Computed values

SnSiSe4 [P-42c], holes; HSE06+SOC; Seebeck coefficient S at T = 600 K and doping concentration 1e+18 cm⁻³: 745 μV K⁻¹; Seebeck coefficient S at T = 600 K and doping concentration 1e+19 cm⁻³: 547 μV K⁻¹; Seebeck coefficient S at T = 600 K and doping concentration 1e+20 cm⁻³: 349 μV K⁻¹; Seebeck coefficient S at T = 600 K and doping concentration 1e+21 cm⁻³: 156 μV K⁻¹
FeBiSe [Pbca, no. 61]; DFT (r2SCAN); largest phonon frequency in the Brillouin zone: 203 1/cm; average phonon frequency ⟨ω⟩: 123 1/cm; T_D derived from the average phonon frequency: 236 K; largest phonon band gap: 19 1/cm; zero-point energy (ZPE): 22.9 meV per atom; specific heat at constant volume at 298 K: 0.210 J/g·K
Tl2CdSnTe4 [I-42m]; r2SCAN+SOC (remark: The undoped crystal's own electrons and holes change the coefficient by 10 μV/K or more up to 10¹⁸ per cm³ at 600 K and up to 10¹⁹ at 900 K, and the second set's often at heavier doping and lower temperature too. Those values, of which some even have their sign reversed, hang on the gap, and on giving electrons and holes the same relaxation time. r2SCAN usually makes a gap too narrow. HSE06 gives these bands a gap of 0.68 eV); undoped conductivity σ divided by scattering time τ at room temperature: 0.00017 ×10¹⁸ per Ω m s; undoped conductivity σ divided by scattering time τ at 600 K: 0.051 ×10¹⁸ per Ω m s; undoped conductivity σ divided by scattering time τ at 900 K: 0.43 ×10¹⁸ per Ω m s
Ba3Gd4O9 [R32]; r2SCAN and HSE06; wavenumber of the most intense infrared band: 403 1/cm; integrated intensity of the strongest infrared absorption band: 3334 km/mol; combined IR intensity of all vibrational modes: 13330 km/mol; highest polar longitudinal optical phonon frequency: 644 1/cm
Sn₃As₂S₆ [P-3, no. 147]; HSE06+SOC; undoped conductivity σ divided by scattering time τ at 600 K: 0.0054 ×10¹⁸ per Ω m s; undoped conductivity σ divided by scattering time τ at 900 K: 0.11 ×10¹⁸ per Ω m s
NaCuO2 [C2/m]; DFT (r2SCAN); phonon free energy F_ph(50 K): 64 meV per atom; phonon free energy F_ph(100 K): 63 meV per atom; phonon free energy F_ph(200 K): 53 meV per atom; phonon free energy F_ph(298 K): 36 meV per atom; phonon free energy F_ph(600 K): -52 meV per atom; phonon free energy F_ph(1000 K): -225 meV per atom
Cd₄Te₃Se [R3m, no. 160], electrons as charge carriers; r2SCAN+SOC (remark: The undoped crystal's own electrons and holes change the coefficient by 10 μV/K or more up to 10¹⁸ per cm³ at 900 K, and the second set's often at heavier doping and lower temperature too. Those values hang on the gap, and on giving electrons and holes the same relaxation time. r2SCAN usually makes a gap too narrow. HSE06 gives these bands a gap of 0.91 eV); Seebeck coefficient S at room temperature and doping concentration 1e+18 cm⁻³: -200 μV K⁻¹; Seebeck coefficient S at room temperature and doping concentration 1e+19 cm⁻³: -68 μV K⁻¹; Seebeck coefficient S at room temperature and doping concentration 1e+20 cm⁻³: -22 μV K⁻¹
Sc(HCO₂)₃ [R-3c, no. 167]; r2SCAN+rVV10; Sc-projected ⟨ω_ph⟩: 276 1/cm; H-projected ⟨ω_ph⟩: 1646 1/cm; C-projected ⟨ω_ph⟩: 922 1/cm; O-projected ⟨ω_ph⟩: 464 1/cm